DFT results

When interstitial H in amorphous In-Ga-Zn oxide (In:Ga:Zn = 1:3:2) is calculated with HSE06 (remark: a learned potential made the glass; not checked against measurements; the RPA puts such levels lower in energy), the standard deviation over sites of the transition level (+1/-1, counting only the hydride at -1) is 0.11 eV.
We ran HSE06 (relaxed in HSE06) on a single Cl-for-O substitution in an amorphous InGaZnO4 model obtained by cooling at 3 K ps⁻¹ (remark: a learned potential made the glass; not checked against measurements; some of its traps are shallow in r2SCAN, and may ionise in a larger cell) and found that its standard deviation over sites of the transition level (+1/-1) is 0.11 eV.
When fluorine incorporated in place of oxygen in an amorphous oxide of In, Ga and Zn in the atomic ratio 4:2:3 is calculated with HSE06 (relaxed in HSE06) (remark: a learned potential made the glass; not checked against measurements; some of its traps are shallow in r2SCAN, and may ionise in a larger cell), the standard deviation over sites of the transition level (+1/-1) is 0.20 eV.
We ran HSE06 on an O vacancy in amorphous In-Zn oxide (In:Zn = 1:2) (remark: a learned potential made the glass; not checked against measurements; the RPA puts such levels lower in energy; leaves out sites that trap nothing; some of its traps are shallow in r2SCAN, and may ionise in a larger cell) and found that its standard deviation over sites of the transition level (+2/0) is 0.36 eV, its standard deviation over sites of the transition level (+2/0, after any downhill hop at each charge) is 0.30 eV and its standard deviation over sites of the transition level (+2/0, with both charges kept at one site) is 0.44 eV.